First-principles data

compound & method & remark & computed insulator gap [eV] \\
\hline
a-Al0.9B0.1O0.91N0.39 in contact with GaN & dielectric-dependent PBE0 & a learned potential made the glass & 5.82 \\
amorphous Sr0.7Si0.3O1.3 on GaN & dielectric-dependent PBE0 & a learned potential made the glass & 5.76 \\